Task: estimate the r2SCAN result for the (21-31) surface of ThTa3Ni2 (P6/mmm) (no spin).
Answer: surface formation energy 2.09 J/m^2

Task: estimate the r²SCAN+rVV10 with HSE06 band edges result for P-3m1 MgCl2(0001) on a P-4m2 AlInP2(100) [zincblende (110)] substrate.
Answer: barrier height for holes going from MgCl2 to AlInP2 -3.29 eV and barrier height for electrons going from AlInP2 to MgCl2 1.53 eV

Q: What does r²SCAN+rVV10 with HSE06 band edges give for Fm-3m LiCl(100) on a Pm-3m Sr3BiN(100) substrate?
A: The barrier height for holes going from LiCl to Sr3BiN is -4.75 eV and the barrier height for electrons going from Sr3BiN to LiCl is 2.42 eV.

Q: What does r²SCAN+rVV10 give for F-43m CdTe(111)B grown on Pnma BaI2(001)?
A: The work of separation is 0.434 J/m^2, the minimum interfacial distance is 2.85 Å and the potential step due to the interface dipole is 1.09 eV.

Q: What does r²SCAN+rVV10 with HSE06 band edges give for F-43m AlSb(110) on an I4/mmm La2O2Te(103) substrate?
A: The barrier height for holes going from AlSb to La2O2Te is 1.02 eV and the barrier height for electrons going from La2O2Te to AlSb is -0.0411 eV.

Q: What does r²SCAN+rVV10 with HSE06 band edges give for Fm-3m CaF2(110) on Immm CsO(011)?
A: The barrier height for holes going from CaF2 to CsO is -4.77 eV and the barrier height for electrons going from CsO to CaF2 is 1.49 eV.

Q: What does a dielectric-dependent hybrid with spin–orbit coupling give for the PbGeO3–NaSbO3 heterointerface on a (001) La0.5Y0.5GaO3 substrate?
A: The barrier height for holes going from PbGeO3 to NaSbO3 is 1.82 eV, the computed bandgap of PbGeO3 is 0.786 eV and the computed bandgap of NaSbO3 is 3.75 eV.

Task: estimate the r²SCAN+rVV10 with HSE06 band edges result for P-6m2 NbN(10-10) on Pm-3m SrTiO3(100) (remark: this method failed a lab check: a barrier's change between two metals on one substrate).
Answer: Schottky barrier Φn 0.546 eV and Schottky barrier Φp 2.79 eV